Simulation summary

tetragonal (P42/nmc) Hf0.5Zr0.5O2 with Al on 9.38% of the cation sites and V on 9.38% of the cation sites, stress-free, one quasi-random Hf13Zr13Al3V3O64 cell by r2SCAN+rVV10 (remark: the tetragonal cell is distorted, and is tetragonal only on average) → effective coordination number (ECN) of Al 4.2, d_mean(Al), bond length 1.823 angstrom, effective coordination number (ECN) of Hf 6.4, d_mean(Hf), bond length 2.117 angstrom, effective coordination number (ECN) of Zr 6.3, d_mean(Zr), bond length 2.126 angstrom
layered hexagonal AlN alloyed with Mg and Hf (8.33% and 8.33% of the cation sublattice, respectively), flat layers imposed, in-plane lattice fixed to that of wurtzite (0001) at -1% biaxial strain, one Al40Mg4Hf4N48 special quasirandom structure by r2SCAN+rVV10 → effective coordination number (ECN) of Al 3.4, d_mean(Al), bond length 1.812 angstrom, effective coordination number (ECN) of Mg 3.9, d_mean(Mg), bond length 1.961 angstrom, effective coordination number (ECN) of Hf 4.1, d_mean(Hf), bond length 1.997 angstrom